Simulation summary

At the DFT-r2SCAN level, a neutral vacant Al site (Va$_{Al}$) in Zr$_5$Al$_2$C$_3$ [C2/m, #12] (simulation box of 30 atoms) shows a mean radial displacement of the defect's first coordination shell (positive outward) of 0.004 angstrom and a largest displacement of a host atom of 0.060 angstrom.
According to DFT-PBEsol, neutral antisite vanadium on the Al sublattice in VFe$_2$Al [Fm$\bar{3}$m, #225] (simulation box of 32 atoms) has a mean radial displacement of the defect's first coordination shell (positive outward) of -0.039 angstrom and a largest displacement of a host atom of 0.039 angstrom.
According to DFT-PBE, a neutral vacant Ba site (Va$_{Ba}$) in BaPt$_2$S$_3$ [P4$_1$2$_1$2, #92] (simulation box of 24 atoms) has a mean radial displacement of the defect's first coordination shell (positive outward) of 0.013 angstrom and a largest displacement of a host atom of 0.294 angstrom.
According to PBE+D3(BJ), a neutral vacant Mo site (Va$_{Mo}$) in NbMoS$_4$ [P$\bar{6}$m2, #187] (simulation box of 24 atoms) has a mean radial displacement of the defect's first coordination shell (positive outward) of 0.043 angstrom and a largest displacement of a host atom of 0.059 angstrom.
According to PBE+D3(BJ), a neutral vacant Zr site (Va$_{Zr}$) in beta-ZrNCl (simulation box of 24 atoms) (remark: doubtful: the cell may not be fully relaxed) has a mean radial displacement of the defect's first coordination shell (positive outward) of 0.123 angstrom and a largest displacement of a host atom of 0.153 angstrom.
At the DFT-r2SCAN level, a neutral vacant N site (Va$_{N}$) (next to 1 Al and 3 Ga) in AlGa$_2$N$_3$ [Imm2, #44] (simulation box of 30 atoms) shows a mean radial displacement of the defect's first coordination shell (positive outward) of -0.056 angstrom and a largest displacement of a host atom of 0.145 angstrom.
According to DFT-PBE, a neutral Ti vacancy in γ-TiAl [P4/mmm] (32-atom cell) has a mean radial displacement of the defect's first coordination shell (positive outward) of -0.021 angstrom and a largest displacement of a host atom of 0.047 angstrom.
According to DFT-r2SCAN, a neutral vacant Al site (Va$_{Al}$) (12-fold site) in IrCuAl$_2$ [Cmme, #67] (simulation box of 32 atoms) has a mean radial displacement of the defect's first coordination shell (positive outward) of -0.048 angstrom and a largest displacement of a host atom of 0.263 angstrom.